First-principles data

Within DFT-PBEsol, the (11-20) surface of MgCdZn2S4 [P3m1] (7.8 Å film) is found to have an ionization energy of 6.27 eV.

The (010) surface of Ti2N2O [Cmc21] (6.1 Å film) was studied in PBEsol+U, where its ionization energy equals 4.46 eV.

Within HSE06@PBE, a (11-20)-oriented surface of wurtzite GaAs [#186] (12.0 Å thin film) is found to have an ionization energy of 5.36 eV. When GaAs (F-43m) is measured, the ionisation energy is 5.56 eV.

A 2D sheet of monoclinic TiHf3S8 [#10] (2 monolayers) was studied in rev-vdW-DF2, where its ionization energy equals 6.33 eV.

A (001)-oriented surface of thenardite (Na2SO4) [#70] (15.4 Å thin film) was studied in DFT-PBEsol, where its ionization energy equals 7.01 eV.

Within DFT-PBE, a (11-20)-oriented surface of trigonal Ga3InAs2Sb2 [#156] (8.6 Å thin film) is found to have an ionization energy of 4.87 eV.

The (10-10) surface of wurtzite ZnSe [P63mc] (6.9 Å film) was studied in DFT-PBE, where its ionization energy equals 5.67 eV. Measurements on ZnSe (F-43m) find an ionisation energy of 6.7 eV (approximate).

A 2D sheet of orthorhombic BN [#42] (thickness 1 layer) was studied in DFT-PBE, where its ionization energy equals 5.82 eV.